amorphous SiO2 with 4.1 OH/nm², reaction O-H* + Ru(EtCp)(dmpd) → O-Ru(EtCp)* + Hdmpd (Ru(EtCp)(dmpd) = (2,4-dimethylpentadienyl)(ethylcyclopentadienyl)ruthenium) at a full inhibitor layer of butylphosphonic acid (bound by BuPO3H2 + OH* → PC4H10O3* + H2O; 3.4 per nm²), less one molecule per cell,, supercell area 1.45 nm², p_gas = 10 Pa by transition-state theory on r2SCAN+rVV10 (remark: not checked against measurements; an unconfirmed saddle; one patch of a glass that a learned potential made; the slab has a lower form; with estimated vibrations) -> common logarithm of the net per-site reaction rate in s⁻¹ at 150 °C, competition from other reactions ignored -11.8, common logarithm of the net per-site reaction rate in s⁻¹ at 250 °C, competition from other reactions ignored -9.9, common logarithm of the net per-site reaction rate in s⁻¹ at 350 °C, competition from other reactions ignored -8.5